Calculated properties

Q: What does PBE give for a two-dimensional crystal of molybdenum disulfide (-1% uniaxial strain along a shortest lattice vector)?
A: The calculated direct band gap is 1.721 eV.

Q: What does GLLB-SC give for magnesium cadmium selenide (MgCdSe$_2$) [R3m] (at 4.5 GPa)?
A: The calculated direct band gap is 2.899 eV.

Q: What does PBEsol give for gallium aluminum nitride (GaAlN$_2$) [P3m1] (+3% biaxial strain in the (0001) plane)?
A: The calculated direct band gap is 2.400 eV.

Task: estimate the GW (G₀W₀@PBE) result for Al$_2$AsIn$_2$P$_3$ [Pm].
Answer: calculated direct band gap 1.677 eV

Q: What does r2SCAN give for lead titanium zirconium oxide (Pb$_2$TiZrO$_6$) [P4/mmm]?
A: The calculated direct band gap is 2.721 eV.

Task: estimate the WC result for BrCl$_3$Tl$_4$ [Pmmm].
Answer: calculated direct band gap 1.385 eV

Q: What does HSE06@PBE give for a sheet of Sb2S3 (on the lattice of Sb2Se3)?
A: The calculated direct band gap is 1.560 eV.

In the lab, HfO2 (phase not stated) shows a smallest direct gap of 5.9 eV.
Task: estimate the MS2 result for cubic HfO2 [Fm-3m].
Answer: calculated direct band gap 4.047 eV